r2SCAN ΔSCF on r2SCAN+rVV10 geometries run on hydroxylated (010) face of beta-Ga2O3 bearing 5.8 terminal and 5.8 bridging OH groups per square nanometer, Mo atom (in F6Mo; bonded to 6 F, and to O of the surface) of reacted MoF6 (split into F5MoO (with O from the slab, on Ga) and F (on Ga)), coverage = 0.73/nm2 (remark: not checked against measurements; other products may be lower; less sure for a transition metal in a compound) finished: initial-state part of the Mo 3d5/2 shift (relative to Mo bonded to 6 F in gaseous MoF6) = -2.79 eV